DFT results

crystal & case & functional & remark & result \\
\hline
amorphous InGaZnO4 & Zn atom (bonded to 4 O; 3.58 Å from the defect) at an O vacancy (charge +2; the missing O was bonded to 1 In, 1 Ga and 2 Zn; nearest metals Ga at 2.0 Å, Zn at 2.1 Å, Zn at 2.2 Å, In at 2.4 Å and Ga at 3.5 Å) & r²SCAN & such values missed their lab check; a learned potential made the glass & ⁶⁷Zn quadrupolar coupling constant C_Q 33.5 MHz; asymmetry parameter η of the electric field gradient tensor 0.50 \\
dehydrated a-SiO$_{2}$ surface carrying free OH groups (1.4 per nm²) alongside strained, exposed Si atoms & N atom (bonded to 2 C and Si, and to Si of the surface) of intact adsorbed trimethyl(pyrrolidino)silane, 0.69 nm⁻² coverage & PBEsol ΔSCF on r2SCAN+rVV10 geometries & not checked against measurements; one small patch, and a learned potential made the glass; the surface is metastable, as it has a lower form & core-level N 1s binding-energy shift (relative to N bonded to 2 C and Si in gaseous SiMe3(NC4H8)) 2.49 eV \\